DFT results

| compound | symmetry | method | remark | ΔE_f [eV atom⁻¹] | measured |
|---|---|---|---|---|---|
| tetragonal IrCo2Ag intermetallic | P4/mmm, #123 | PET-OMat-S (machine-learned potential) | - | 0.4 | - |
| monoclinic potassium lanthanum yttrium telluride K2LaYTe4 | C2/m, #12 | vdW-DF-cx | doubtful: it includes the strain energy of another functional's geometry | -1.5 | - |
| Ti3MoN2 | Imm2 | PBEsol | doubtful: it includes the strain energy of another functional's geometry | -1.2 | - |
| cubic ordered AlAs0.25P0.75 | P-43m, #215 | PBE+D3(BJ) | doubtful: it includes the strain energy of another functional's geometry | -0.5 | - |
| trigonal WGeSi2O8 | P3m1, #156 | revTPSS | doubtful: it includes the strain energy of another functional's geometry | -1.9 | - |
| tetragonal lanthanum bismuth gallium oxide LaBiGa2O6 | P4/mmm, #123 | WC | doubtful: it includes the strain energy of another functional's geometry | -2.0 | - |
| In5AlP6 | P-4m2 | PBEsol | - | -0.3 | - |
| monoclinic ordered Hf0.5Zr0.5O2 | P21/m, #11 | LDA | - | -3.9 | - |
| orthorhombic Pb2SbNbO6 | Amm2, #38 | MACE-MPA-0 (machine-learned potential) | - | -1.8 | - |
| hexagonal PdCo5 intermetallic | P-6m2, #187 | PBEsol | doubtful: it includes the strain energy of another functional's geometry | 0.1 | - |
| trigonal ordered GaSe0.75S0.25 | P3m1, #156 | PBE+D3(BJ) | - | -0.6 | - |
| orthorhombic chromium vanadium oxide CrVO4 | Cmmm, #65 | PBEsol | - | -2.2 | - |
| orthorhombic Mo4Ag intermetallic | Fmmm, #69 | PET-MAD-S 1.6 (machine-learned potential) | - | 0.2 | - |
| t-ZrO2 | - | MS2 | doubtful: it includes the strain energy of another functional's geometry | -3.6 | ZrO2 (α, monoclinic, P21/c): formation enthalpy -263.04 kcal/mol (single crystal, 298.15 K) |
| trigonal ordered WSe0.5Te1.5 | P3m1, #156 | PET-OMat-S (machine-learned potential) | doubtful: it includes the strain energy of another functional's geometry | -0.2 | - |
| tetragonal potassium indium hafnium oxide KInHf2O6 | P4/mmm, #123 | r2SCAN | - | -2.8 | - |